According to r2SCAN+rVV10, a surface Ge atom (bonded to 4 O and 2 F; 1.9 Å below the surface's top heavy atom; one of 6 alike) of fluorinated rutile GeO2(110), with 5.6 terminal F and 5.6 bridging F per nm² has a d_min(Ge–O) of 1.84 Å, a maximum Ge–O bond length of 1.86 Å and an interatomic distance between bonded Ge and F atoms of 1.92 Å.